Calculated properties

## In2Se5 [C2/m]
r2SCAN+rVV10 results
shear modulus G: 13 GPa
E: 33 GPa